{"compound": "VMnGa", "space_group": "I4mm", "system": "ε_[001] = +1.5%, uniaxial", "method": "r2SCAN meta-GGA", "remark": "without LO-TO splitting", "top optical phonon [cm-1]": 356}
{"compound": "TaIrCo", "space_group": "P63/mmc", "method": "r2SCAN meta-GGA", "remark": "without LO-TO splitting", "top optical phonon [cm-1]": 242}
{"compound": "Hg5ZnSe2Te4", "space_group": "P3m1", "method": "Stillinger-Weber (force field)", "remark": "without LO-TO splitting", "top optical phonon [cm-1]": 266}
{"compound": "CsRbMg2Sb2", "space_group": "P4mm", "method": "PET-MAD-S 1.6 (machine-learned potential)", "remark": "without LO-TO splitting", "top optical phonon [cm-1]": 254}
{"compound": "ZrPd", "space_group": "P4/nmm", "method": "HSE06 hybrid DFT", "remark": "without LO-TO splitting", "top optical phonon [cm-1]": 212}
{"compound": "CaCdZn2S4", "space_group": "Amm2", "method": "r2SCAN meta-GGA", "remark": "without LO-TO splitting", "top optical phonon [cm-1]": 322}
{"compound": "GdCuO2", "space_group": "P63/mmc", "system": "ε_biax = -2% in the (0001) plane", "method": "rigid-ion Morse (force field)", "remark": "doubtful: it relaxed to a cell whose proportions differ from the given one's by over 8%; without LO-TO splitting", "top optical phonon [cm-1]": 785}
{"compound": "RbNaBe2P2", "space_group": "P4mm", "method": "DFT (PBEsol)", "remark": "without LO-TO splitting", "top optical phonon [cm-1]": 577}
{"compound": "Y5Pb2O12", "space_group": "C2/m", "system": "constrained to the Y5Ge2O12 lattice", "method": "DFT (PBEsol)", "remark": "without LO-TO splitting", "top optical phonon [cm-1]": 724}
{"compound": "TiNbC2", "space_group": "R3m", "method": "HSE06 hybrid DFT", "remark": "without LO-TO splitting", "top optical phonon [cm-1]": 736}
{"compound": "Zn6MgS6Se", "space_group": "R3m", "method": "PET-OMat-S (machine-learned potential)", "remark": "without LO-TO splitting", "top optical phonon [cm-1]": 359}
{"compound": "MgAl2TiO6", "space_group": "R-3", "method": "PET-OMat-S (machine-learned potential)", "remark": "without LO-TO splitting", "top optical phonon [cm-1]": 663}